DFT results

At the GGA-PBE level, rhombohedral CuAlHf2O6 in R3 shows a K0 of 169 GPa. At the PET-MAD-S 1.6 (machine-learned potential) level, Na3AgF4 in Pm-3m shows a K0 of 55 GPa.